{"compound": "orthorhombic BaAg₄TeSe₂", "space_group": "Cmcm", "system": "temperature: 300, doping: 20", "method": "DFT (r2SCAN)", "complexity factor with 10²⁰ electrons per cm³ at 300 K": 0.5, "ratio of the best axis's peak power factor with electrons at 300 K to the worst axis's at that doping": 2.1, "complexity factor with 10²⁰ holes per cm³ at 300 K": 1.4, "ratio of the best axis's peak power factor with holes at 300 K to the worst axis's at that doping": 15.5}
{"compound": "rhombohedral Na₂GeB₃", "space_group": "R-3m", "system": "temperature: 300, doping: 20", "method": "DFT (r2SCAN)", "complexity factor with 10²⁰ electrons per cm³ at 300 K": 3.6, "ratio of the best axis's peak power factor with electrons at 300 K to the worst axis's at that doping": 1.9, "complexity factor with 10²⁰ holes per cm³ at 300 K": 6.7, "ratio of the best axis's peak power factor with holes at 300 K to the worst axis's at that doping": 1.0}